Q: What does r2SCAN give for CoSbP [Pbca]?
A: The 3p-projected electron count per P site in the occupied bands is 3.5 and the centroid of the occupied P 3p PDOS (E_VBM = 0) is -3.85 eV.